DFT results

Within DFT-r2SCAN, Sc3Pd2In4 (P-6) is found to have a compression modulus of 92 GPa.
LuTa3O9 (P21/m) was studied in DFT-r2SCAN, where its compression modulus equals 154 GPa.
In experiments on Sb2Te3 (R-3m), the bulk modulus is 44.8 GPa (single crystal). β-Sb2Te3 was studied in r2SCAN+rVV10, where its compression modulus equals 45 GPa.
BaPtF (R-3m) was studied in DFT-r2SCAN, where its compression modulus equals 76 GPa.